DFT results

r2SCAN+rVV10 with HSE06 band edges predicts that R-3 CaSnO3(0001) on R-3m GeSb2Te4(0001) (remark: this method missed its lab check) has a conduction offset (film less substrate) of 2.70 eV.
r2SCAN+rVV10 predicts that the 193Ir Mössbauer spectrum of CsNiIrBr6 in P312 has a quadrupole splitting (Ir) of 0.34 mm/s, a field gradient Vzz (Ir) of 2.21 ×10²¹ V/m² and a field gradient's asymmetry (Ir) of 0.00.
r2SCAN+rVV10 predicts that P4/nmm Bi2OS2(001) on P-43m Cu3NbSe4(100) has a work of separation of 0.50 J/m² and an interface dipole of -0.85 eV.
r2SCAN+rVV10 gives K2Hg2HfI6 in C2/m a quadrupole coupling size (Hg) of 36.2 MHz, a highest NQR line (Hg) of 19.5 MHz and a field gradient's asymmetry (Hf) of 0.03.
HSE06 predicts that RbLi4Cu3Cl12 in Im-3 has a theoretical band gap of 0.39 eV.
r2SCAN+rVV10 gives the α-silicon nitride-type Si3N4(10−10)–CuZn(110) interface (remark: this method failed its lab check) a work of separation of 1.74 J/m².
r2SCAN with HSE06 band edges gives the Hf_Sc defect in Ni2Sc2O7 in Fd-3m (in equilibrium with the phases into which the crystal would decompose) (remark: further charges may be stable) a formation energy with Fermi level in mid gap of -0.29 eV.
r2SCAN gives Rh4PtB2 in Ima2 a field gradient Vzz (Pt) of 6.08 ×10²¹ V/m² and a field gradient's asymmetry (Pt) of 0.55.